Computed values

- Cs2Sn2BrCl5 [Pc]: hybrid DFT (HSE06) calculated E_gap 3.31 eV